DFT results

SnGeSe₄, ultrathin sheet by RPBE => conduction band minimum below the vacuum level 5.34 eV
Sn₃Si₅ (#156), P substitutional on Si (PSi) (site 5 of 5), 5% P by revPBE (remark: doubtful) => DOS within ~0.4 eV of E_F 0.205 states/eV per atom
CoPdNi (I4mm), (100) surface, 6.6 Å film by EAM (force field) => specific surface energy 1.94 J m-2
CdHgSeTe (#160), (11-20)-oriented surface, 8.9 Å film by DFT (PBEsol) => specific surface energy 0.20 J m-2
InAl₇N₄P₄ (#8) by PET-MAD-S 1.6 (machine-learned potential) => Voigt–Reuss–Hill shear modulus 62.91 GPa, polycrystalline Young's modulus (Hill) 161.6 GPa, Voigt-Reuss-Hill Poisson ratio ν_VRH 0.284, Vickers hardness (empirical model) 9.499 GPa
zinc-blende AlAs, (110)-oriented surface, 6.1 Å film by DFT (PBE) => specific surface energy 0.76 J m-2
TaSiC₂ (#186), (11-20)-oriented surface, 4.8 Å film by DFT (PBE) (remark: doubtful: it includes the strain energy of another functional's geometry) => specific surface energy 1.94 J m-2
K2PdC2 (P-3m1), (11-20) surface, 7.8 Å film by HSE06@PBE => conduction band minimum below the vacuum level 1.98 eV